[DFT-PBE] PdCo3 in Imm2, non-spin-polarized (remark: doubtful: it includes the strain energy of another functional's geometry): ΔE vs. the FM-initialized calculation = 362.3 meV per Co atom
[DFT-PBE] ZnCo3C in Pm-3m, no spin (remark: doubtful: it includes the strain energy of another functional's geometry): ΔE vs. the FM-initialized calculation = 14.79 meV per Co atom
[LAK] Co8WNb2Ta in R3m, non-spin-polarized (remark: doubtful: it includes the strain energy of another functional's geometry): ΔE vs. the FM-initialized calculation = 410.7 meV per Co atom
[DFT-PBE] Co in Fm-3m, non-spin-polarized (remark: doubtful: it includes the strain energy of another functional's geometry): ΔE vs. the FM-initialized calculation = 179.3 meV per Co atom
[TPSS] H4CoO2BrCl in Cm, non-spin-polarized: ΔE vs. the FM-initialized calculation = 1003 meV per Co atom
[DFT (LDA)] L10 PtCo, ↑↓↑↓ spin stacking of (001) planes (remark: doubtful: it includes the strain energy of another functional's geometry): ΔE vs. the FM-initialized calculation = 20.67 meV per Co atom
[DFT-r2SCAN] Co8Si3Ge in Pm, non-spin-polarized (remark: doubtful: it includes the strain energy of another functional's geometry): ΔE vs. the FM-initialized calculation = 74.81 meV per Co atom
[DFT-r2SCAN] Co6WNb in P-6m2, ↑↓↑↓ spin stacking of (0001) planes (remark: doubtful: it includes the strain energy of another functional's geometry): ΔE vs. the FM-initialized calculation = 40.92 meV per Co atom
[DFT-PBEsol] PdCo in P4/mmm, ↑↓↑↓ spin stacking of (100) planes (remark: doubtful: it includes the strain energy of another functional's geometry): ΔE vs. the FM-initialized calculation = 162.3 meV per Co atom
[DFT-r2SCAN] Co7Si4 in P-6m2, no spin (remark: doubtful: it includes the strain energy of another functional's geometry): ΔE vs. the FM-initialized calculation = 67.94 meV per Co atom